Simulation summary

When Zr2WZn (P4/mmm) is calculated with r2SCAN meta-GGA, the E$_{form}$ is -0.08 eV/atom.

We ran r2SCAN meta-GGA on orthorhombic VLi$_4$N$_3$ (Ibca, no. 73) and found that its energy above the hull (EAH) is 0.0 meV atom⁻¹, its cohesive energy is 4.16 eV/atom and its theoretical density is 2.67 g/cm3.

When Ag7Ge (Fm-3m) is calculated with r2SCAN meta-GGA, the L* is 92, the CIELAB a* is 1, the b* is 4 and the chroma (C*$_{ab}$) is 4.

When tetragonal Ba$_2$PoF$_2$ (I4/mmm, no. 139) is calculated with r²SCAN+rVV10, the Bader partial charge averaged over Ba sites is 1.55 e, the Bader partial charge averaged over Po sites is -1.37 e and the Bader partial charge averaged over F sites is -0.86 e.

When orthorhombic ScLa$_2$Si$_2$ (Immm, no. 71) is calculated with r2SCAN meta-GGA, the resistivity × MFP, worst axis is 67.0 ×10⁻¹⁶ Ω m².

When Lu3Ru2Cu (P4/mmm) is calculated with r2SCAN meta-GGA, the absorption cross section per unit volume of a small sphere in water from 400 to 700 nm is 21 μm²/μm³ and the absorption cross section per unit volume of a small sphere in water from 700 to 1350 nm is 6.3 μm²/μm³.

When orthorhombic ordered Hf$_{0.25}$Ti$_{0.75}$ (Cmcm, no. 63) is calculated with r2SCAN meta-GGA, the E$_{form}$ is 0.05 eV/atom.

When cubic InRhVTi (F$\bar{4}$3m, no. 216) is calculated with r2SCAN meta-GGA, the Bader partial charge averaged over Ti sites is 1.26 e, the Bader partial charge averaged over V sites is 0.53 e, the Bader partial charge averaged over Rh sites is -1.63 e and the Bader partial charge averaged over In sites is -0.15 e.

We ran r2SCAN meta-GGA on orthorhombic Cu$_4$La$_3$Ge$_4$ (Immm, no. 71) and found that its R(450 nm) is 50 %, its R(550 nm) is 48 %, its R(633 nm) is 47 % and its R(650 nm) is 47 %.

When monoclinic CaSiO$_3$ (P2$_1$/m, no. 11) is calculated with r2SCAN meta-GGA, the rate of change of the band gap with pressure is 56.0 meV/GPa, the theoretical ∂E$_g$/∂(ln V) is -5.32 eV, the theoretical volume deformation potential of the minimum direct band gap is -5.70 eV and the bulk modulus is 94.9 GPa. When CaSiO3 (perovskite, Pm-3m) is measured, the bulk modulus is 232 GPa (298 K, isothermal).

When Mn2VAl (P4/mmm) is calculated with r2SCAN meta-GGA, the unscreened free-electron (Drude) plasma energy is 4.52 eV, the minimum Drude plasma frequency over polarization directions is 4.33 eV, the ħω of the lowest plasmon is 16.22 eV, the opaque-surface solar absorptance α$_{sol}$ is 48 %, the fraction of daylight transmitted by a 10-nm-thick film is 24 % and the width of the hyperbolic region is 0.00 eV.

We ran r2SCAN meta-GGA on orthorhombic In$_2$NiBa (Cmcm, no. 63) and found that its volume per atom is 25.9 Å³ per atom.

When monoclinic GaCo$_2$BiS$_6$ (P2$_1$/m, no. 11) is calculated with r²SCAN shifted to the HSE06 gap, the long-wavelength refractive index is 3.38, the ε$_∞$ is 11.5, the index of refraction at 589 nm is 4.48, the long-wavelength Δn is 0.260, the double refraction for 589 nm light is 0.902 and the photon energy hν at the 1 per micron onset of direct absorption is 1.68 eV.

We ran r2SCAN meta-GGA on hexagonal Ni$_6$Si$_2$B (P$\bar{6}$2m, no. 189) and found that its absorption cross section per unit volume of a small sphere in water from 400 to 700 nm is 15 μm²/μm³ and its absorption cross section per unit volume of a small sphere in water from 700 to 1350 nm is 6.3 μm²/μm³.

We ran r2SCAN meta-GGA on rhombohedral GaCu$_8$Mg$_3$ (R3m, no. 160) and found that its absorption cross section per unit volume of a small sphere in water from 400 to 700 nm is 20 μm²/μm³ and its absorption cross section per unit volume of a small sphere in water from 700 to 1350 nm is 3.1 μm²/μm³.

We ran r2SCAN meta-GGA on orthorhombic MoSr$_3$N$_4$ (Pmn2$_1$, no. 31) and found that its second-order elastic constant C$_{11}$ is 110 GPa, its second-order elastic constant C$_{12}$ is 83.0 GPa, its second-order elastic constant C$_{13}$ is 62.6 GPa, its second-order elastic constant C$_{22}$ is 116 GPa, its second-order elastic constant C$_{23}$ is 61.4 GPa and its second-order elastic constant C$_{33}$ is 77.9 GPa.

When Y3HfN4 (Cmmm) is calculated with r2SCAN meta-GGA, the bulk modulus is 196 GPa.

We ran r2SCAN meta-GGA on hexagonal CuCaSb (P$\bar{6}$m2, no. 187) and found that its E$_{form}$ is -0.77 eV/atom.

When monoclinic V$_2$MnNiO$_7$ (C2, no. 5) is calculated with r²SCAN+U shifted to the HSE06 gap, the theoretical absorption onset relative to the band gap is 0.04 eV, the photon energy hν at the 10 per micron onset of direct absorption is 2.55 eV, the α$_{dir}$(589 nm) is 0.00 per μm and the photovoltaic efficiency limit of a 0.5 μm film from direct optical transitions is 12.4 %.

We ran r²SCAN+U on Sr2CuPtO6 (I4/m) and found that its Cu NQCC (absolute value) is 81.2 MHz and its highest nuclear quadrupole resonance frequency of copper is 40.6 MHz.

We ran r2SCAN meta-GGA on tetragonal Zn$_7$La$_2$Ge (P$\bar{4}$m2, no. 115) and found that its resistivity × MFP, worst axis is 27.3 ×10⁻¹⁶ Ω m².

When tetragonal Au$_3$Hf$_2$ (I4/mmm, no. 139) is calculated with r2SCAN meta-GGA, the ⟨ε$_2$^inter⟩ (800–2500 nm) is 26.

When trigonal Ga$_6$RhSr$_2$ (P$\bar{3}$m1, no. 164) is calculated with r2SCAN meta-GGA, the volume per atom is 20.3 Å³ per atom.

When triclinic C$_{12}$H$_{10}$Br$_4$ (P$\bar{1}$, no. 2) is calculated with HSE06 hybrid DFT, the theoretical smallest direct gap is 4.56 eV and the theoretical E$_g$^SOC is 4.48 eV.

We ran r2SCAN meta-GGA on tetragonal Ni$_4$CoV$_3$ (I4/mmm, no. 139) and found that its site-resolved magnetic moment (Co) is 1.55 Bohr magnetons and its site-resolved magnetic moment (Ni) is 0.29 Bohr magnetons.

We ran r2SCAN meta-GGA on monoclinic Sn$_2$MgAgSe$_4$ (P2/m, no. 10) and found that its Bader partial charge averaged over Ag sites is 0.39 e, its Bader partial charge averaged over Mg sites is 1.66 e, its Bader partial charge averaged over Sn sites is 1.03 e and its Bader partial charge averaged over Se sites is -1.03 e.

When monoclinic PaLaSr$_2$O$_6$ (P2$_1$/c, no. 14) is calculated with r2SCAN meta-GGA, the Pa–O nearest-neighbor distance is 2.17 Å, the La–O nearest-neighbor distance is 2.40 Å and the Sr–O nearest-neighbor distance is 2.50 Å.

When tetragonal Ag$_2$ScSr (P4/mmm, no. 123) is calculated with r2SCAN meta-GGA, the interband part of Im ε(ω) at a photon energy of 3 eV is 6.3 and the interband part of Im ε(ω) at a photon energy of 5 eV is 4.7.

When tetragonal InPt$_4$Y$_2$Si$_3$ (P$\bar{4}$m2, no. 115) is calculated with r2SCAN meta-GGA, the reflectance dip wavelength is 520 nm and the dip reflectivity R$_{dip}$ is 38 %.

We ran r2SCAN meta-GGA on monoclinic NdLiP$_4$O$_{12}$ (C2/c, no. 15) and found that its m*$_{DOS}$ (electrons) is 0.57 mₑ, its effective density of states in the conduction band at 300 K is 1.1e+19 cm⁻³, its energy separation to the next conduction band is 0.22 eV, its effective mass of a hole (m*$_h$) is 40 mₑ, its hole DOS mass m$_{dh}$ is 21 mₑ and its VB effective density of states at 300 K is 2.5e+21 cm⁻³.

We ran r2SCAN meta-GGA on Li2BaCu2P2 (R-3m) and found that its 5p orbital population per Ba atom (occupied states) is 6.0, its occupied Ba 5p band center relative to the Fermi level is -13.84 eV, its 3d orbital population per Cu atom (occupied states) is 9.8, its occupied Cu 3d band center relative to the Fermi level is -3.15 eV, its 3p orbital population per P atom (occupied states) is 4.7 and its occupied P 3p band center relative to the Fermi level is -3.11 eV.

When monoclinic IrCa$_2$SrO$_6$ (P2$_1$/c, no. 14) is calculated with r2SCAN meta-GGA, the 5d orbital population per Ir atom (occupied states) is 6.0, the Ir 5d-band center vs. VBM (occupied states) is -4.92 eV, the 2p orbital population per O atom (occupied states) is 5.1 and the O 2p-band center vs. VBM (occupied states) is -2.47 eV.